DFT results

antiperovskite Ca3BiN [Pm-3m] was studied in r²SCAN, where its formation energy equals -1.22 eV per atom.

Within r²SCAN, orthorhombic Mg2ScO2(BO3) [Pbam] is found to have a bulk modulus of 152 GPa.

tetragonal MgGa2GeN4 [I-42m] was studied in HSE, where its theoretical band gap equals 3.43 eV.

monoclinic LiCuGa2O4 [Pc] was studied in HSE, where its net magnetic moment equals 0.00 μB per atom.

Hf3Pt3CuInSn2 [Imm2] was studied in TASK, where its theoretical excess of the least direct gap over the band gap in TASK equals 0.37 eV.

Within r²SCAN, monoclinic CsTa9W4GaBi4 [P2/m] is found to have a volume of 23.3 Å³ per atom.

Within r²SCAN, orthorhombic NbZnGaAl (111) [Pmmm] is found to have a work function of 4.55 eV.

Interstitial Cu in h-BN-type MgO was studied in r²SCAN, against HSE06's band edges, where its defect's donor level, below the conduction-band bottom equals 0.71 eV and its defect's deepest level, from the nearer band edge equals 1.16 eV.

tetragonal Li2Al2GeTe6 [I-42d] was studied in r²SCAN+rVV10, where its volume equals 30.4 Å³ per atom.

tetragonal Cs7O2Te [I4/mmm] was studied in r²SCAN+rVV10, where its formation energy equals -1.08 eV per atom.

Experiment gives C (graphite, P63/mmc) a mean surface energy of 0.11 J/m² (powder). Within r²SCAN+rVV10, the (013) surface of C [Immm] is found to have a surface energy of 0.13 J/m².

Within rev-vdW-DF2, hexagonal Tl2SrO2 [P63/mmc] is found to have a formation energy of -1.55 eV per atom.

Within G0W0 with the Bethe-Salpeter equation (from r²SCAN), Zn8B12O25 [P-43m] is found to have a theoretical optical gap by G0W0 and the Bethe-Salpeter equation of 5.29 eV and a theoretical binding energy of the exciton that the optical gap counts of 0.76 eV.

Cu3TiO4 [C2/m] was studied in r²SCAN, where its bulk modulus equals 108 GPa.

orthorhombic Y3Cu4Si4 [Immm] was studied in r²SCAN, where its volume equals 16.7 Å³ per atom.

cubic MgZrCu4 [F-43m] was studied in LDA, where its bulk modulus equals 145 GPa.

The (100) surface of LuCuO3 [Pnma] was studied in r²SCAN+U+rVV10, where its ionization potential equals 6.37 eV.

Within r²SCAN, against HSE06's band edges, interstitial Ag in CF-type CaAl2O4 is found to have a defect's donor level, below the conduction-band bottom of 1.23 eV, a defect's acceptor level, above the valence-band top of 5.52 eV and a defect's deepest level, from the nearer band edge of 1.83 eV.

rhombohedral Hf3Sb2N2 [R-3m] was studied in r²SCAN, where its volume equals 18.1 Å³ per atom.

InGaS2 [P21/m] was studied in r²SCAN, where its theoretical band gap equals 1.65 eV.

Within r²SCAN, tetragonal ordered MoGe1.5Si0.5 [P4mm] is found to have a density of 8.29 g/cm³, an energy above competing phases of 55 meV/atom, a cohesive energy of 4.77 eV/atom and a states at Fermi level of 0.09 per eV per atom.

Within r²SCAN, monoclinic Ca2SnSe3 [C2/c] is found to have a volume of 26.8 Å³ per atom.

Within GGA-PBEsol, orthorhombic La2GaSe (010) [Cmcm] is found to have a surface energy of 0.59 J/m².

Within r²SCAN, tetragonal Sc2SiAs (001) [I41/amd] is found to have a work function of 4.33 eV.